substitutional nitrogen impurity (N_O) in amorphous InGaZnO4 prepared by melt quenching at 3 K/ps, first shell of the O site before the defect is introduced: Ga at 1.85 Å, Zn at 2.03, 2.07 and 2.09 Å / r2SCAN (remark: a learned potential made the glass; not checked against measurements, and a related check on crystals missed; one site in one model) / transition level above valence band (+1/-1) 0.87 eV